First-principles data

The reaction SiHCl3(g) → SiCl3* + H* (dissociative adsorption) at two neighbouring top atoms (bare Si and bare Si) on otherwise H-terminated 4H-SiC(0001) (0.98 nm² cell) was studied in HSE06-D3(BJ)//r²SCAN+rVV10 (remark: r2SCAN+rVV10 missed its lab check on barriers; a barrierless path may exist; a spin crossing wasn't calculated; its electronic state is in doubt), where its surface reaction barrier from the adsorbed reactant, E_act equals 0.03 eV, its TS energy vs. separated reactants equals -0.46 eV, its reverse barrier height E_b,rev equals 2.68 eV and its maximum uphill energy along the reaction pathway, from any state to any later one equals 0.03 eV.

The etch step *RhF2 + *F → RhF3(g) (the Rh is an adatom, and takes F from the terrace) on Rh(111) with 4.0 F per nm² on its terrace (0.99 nm² cell) was studied in r²SCAN+rVV10 (remark: not checked against measurements; its electronic state is in doubt; r2SCAN+rVV10's magnetism here may be an artefact), where its kinetic barrier equals 0.37 eV and its E_a,rev (from an intermediate) equals 0.16 eV.

The reaction C3H9OSi* + H2O → C3H10OSi + OH* at a full inhibitor layer of methoxytrimethylsilane (bound by SiMe3(OMe) + H* → SiC3H9* + CH4O; 2.5 per nm²) on OH-terminated amorphous HfO₂ (6.7 OH nm⁻²) (1.19 nm² cell) was studied in HSE06-D3(BJ)//r²SCAN+rVV10 (remark: r2SCAN+rVV10 missed its lab check on layers' densities and losses; one patch of a glass that a learned potential made), where its E_TS − E_IS, with the adsorbed state as initial state (IS) equals 1.08 eV, its apparent activation energy relative to the separated reactants equals 0.20 eV, its E(adsorbed products) − E(separated reactants) equals -0.12 eV, its overall energy change of reaction from isolated reactants to isolated products equals 0.62 eV and its product desorption energy equals 0.74 eV.

Within HSE06-D3(BJ)//r²SCAN+rVV10 with a CCSD(T) cluster correction, the etch step (*O)2SiF2 + H2O(g) + H2O(g) → (*O)SiF2(OH) + *OH + H2O(g) (H2O breaking the Si-O back bond, with a second H2O as the proton's relay) on α-quartz SiO₂(0001) slab at a geminal hydroxyl coverage of 9.7 OH/nm² (1.44 nm² cell) (remark: r2SCAN+rVV10 missed its lab check on barriers) is found to have an E(TS) − E(adsorbed reactants) of 1.69 eV, an E_TS (relative to separated reactants) of 0.53 eV and an E_a,rev (from adsorbed products) of 0.98 eV.

The reaction SiH4(g) + H* → SiH3* + H2(g) (exchange with a surface group; the molecule's Si atom gives one of its own H atoms to the leaving group, and takes the surface's) at a surface Si atom on Si(001)-(2×1)-H surface (2.36 nm² cell) was studied in r²SCAN+rVV10 (remark: not checked against measurements), where its surface reaction barrier from the adsorbed reactant, E_act equals 2.40 eV, its TS energy vs. separated reactants equals 2.21 eV, its E_a,rev (from adsorbed products) equals 2.40 eV and its overall energy barrier including desorption (largest rise from any state to a later one) equals 2.40 eV.

The reaction MoCp2H2 → MoH(C5H5)2* + H* (MoCp2H2 = bis(cyclopentadienyl)dihydridomolybdenum) on clean Cu(111) (0.88 nm² cell) was studied in optB88-vdW//r²SCAN+rVV10 (remark: r2SCAN+rVV10 missed its lab check on barriers), where its E_TS − E_IS, with the adsorbed state as initial state (IS) equals 0.66 eV and its apparent activation energy relative to the separated reactants equals -0.56 eV.

Within rev-vdW-DF2//r²SCAN+rVV10, the reaction [C2H3O2]* + Hf(NEtMe)4 → NEtMe* + [C2H3O2]Hf(NEtMe)3 (Hf(NEtMe)4 = tetrakis(ethylmethylamido)hafnium) at a full inhibitor layer of acetic acid (bound by AcOH + NH2* → C2H3O2* + NH3; 4.3 per nm²), less one molecule per cell, on a-Si₃N₄ slab terminated by NH₂ (4.3 nm⁻²) and NH (4.3 nm⁻²) (1.16 nm² cell) (remark: not checked against measurements; crowded by its periodic images; from a constrained structure, not a true saddle; its edge-sharing tetrahedra may be unusually reactive; one patch of a glass that a learned potential made; the slab has a lower form) is found to have an E_TS − E_IS, with the adsorbed state as initial state (IS) of 2.17 eV.

The reaction GaCl3(g) + H* → GaCl2* + HCl(g) (exchange with a surface group; the molecule's Cl atom bonds to the surface group's H atom, and the rest of the molecule stays on the surface) at a surface Al atom on H-precovered AlN(0001) (H on three top atoms in four, 1.00 nm² cell) was studied in r²SCAN+rVV10 (remark: not checked against measurements), where its surface reaction barrier from the adsorbed reactant, E_act equals 1.63 eV and its TS energy vs. separated reactants equals -0.54 eV.

The reaction Si2H6(g) → SiH3* + SiH3* (dissociative adsorption) at the two atoms of one dimer (bare Ge and bare Ge) on otherwise Cl-covered Ge(001)-2×1 (2.56 nm² cell) was studied in RPBE//r²SCAN+rVV10 (remark: r2SCAN+rVV10 missed its lab check on barriers; the saddle may be that of another motion), where its surface reaction barrier from the adsorbed reactant, E_act equals 0.51 eV, its TS energy vs. separated reactants equals 0.60 eV, its reverse barrier height E_b,rev equals 1.58 eV and its maximum uphill energy along the reaction pathway, from any state to any later one equals 0.60 eV.

Within optB88-vdW//r²SCAN+rVV10, the reaction Ge-H* + SiH4 → Ge-SiH3* + H2 on Si₀.₅Ge₀.₅(100)-(2×1) slab with one H adsorbed on each atom of the surface dimers (1.22 nm² cell) (remark: r2SCAN+rVV10 missed its lab check on barriers; one random arrangement of the alloy) is found to have an E_TS − E_IS, with the adsorbed state as initial state (IS) of 1.84 eV and an apparent activation energy relative to the separated reactants of 1.57 eV.

The reaction MoF6 → MoF5* + F* on bare TiN(100) (1.16 nm² cell) was studied in r²SCAN+rVV10 (remark: this method missed its lab check on barriers; a structure isn't fully relaxed; the path was followed in a higher electronic state), where its E_TS − E_IS, with the adsorbed state as initial state (IS) equals 0.38 eV and its apparent activation energy relative to the separated reactants equals -4.57 eV.

The reaction Si (adatom) + In (top layer) → Si (top layer) + In (adatom) (an adatom's exchange into the top layer) on InN(101̄0) clean surface (1.61 nm² cell) was studied in rev-vdW-DF2//r²SCAN+rVV10 (remark: not checked against measurements; a carrier lies partly on the slab's underside; its electronic state is in doubt), where its reaction barrier starting from an intermediate, E_act equals 0.90 eV and its reverse barrier height E_b,rev equals 3.28 eV.

Within r²SCAN+rVV10, the reaction Si(nPr)(OMe)3 → Si(nPr)(OMe)2* + OMe* (Si(nPr)(OMe)3 = trimethoxy(propyl)silane) on clean Ru(0001) (1.01 nm² cell) (remark: this method missed its lab check on barriers) is found to have an E_TS − E_IS, with the adsorbed state as initial state (IS) of 0.13 eV and an apparent activation energy relative to the separated reactants of -1.73 eV.

Within rev-vdW-DF2//r²SCAN+rVV10, the reaction RuCp2 → C10H9Ru* + H* (dissociative adsorption) on Pt(111), with a quarter layer of O in fcc hollows (2×2) (1.07 nm² cell) (remark: r2SCAN+rVV10 missed its lab check on barriers; a higher saddle may lie on the way; its electronic state is in doubt; the saddle covers only a later part of the step) is found to have an energy barrier measured from the start of the path of 0.01 eV, a TS energy vs. separated reactants of -0.77 eV, a reverse barrier height E_b,rev of 0.10 eV and a maximum uphill energy along the reaction pathway, from any state to any later one of 0.01 eV.

Within rev-vdW-DF2//r²SCAN+rVV10, the reaction Mo(NtBu)2(NMe2)2 → Mo(NtBu)2(NMe2)* + NMe2* (Mo(NtBu)2(NMe2)2 = bis(tert-butylimido)bis(dimethylamido)molybdenum) on amorphous MoO₃ slab with a surface OH density of 4.1 per nm², modeling the native oxide on molybdenum (1.46 nm² cell) (remark: r2SCAN+rVV10 missed its lab check on barriers; an electron probably moves on adsorption; from a constrained structure, not a true saddle; one patch of a glass that a learned potential made; the adsorbed molecule is an ion) is found to have an E_TS − E_IS, with the adsorbed state as initial state (IS) of 0.59 eV.

Within optB88-vdW//r²SCAN+rVV10, the reaction HfCl4 → HfCl3* + Cl* on monoclinic ZrO₂(1̄11), hydroxylated (4.5 bridging OH per nm²) (1.33 nm² cell) (remark: r2SCAN+rVV10 missed its lab check on barriers; an unconfirmed saddle; includes a rearrangement of the surface; the saddle may be that of another motion) is found to have an E_TS − E_IS, with the adsorbed state as initial state (IS) of 1.28 eV.